NaLiAs2S4 (space group P1), anion: S by r2SCAN+rVV10 -> ΔE_hydrolysis (to H₂S) 0.02 eV per H₂O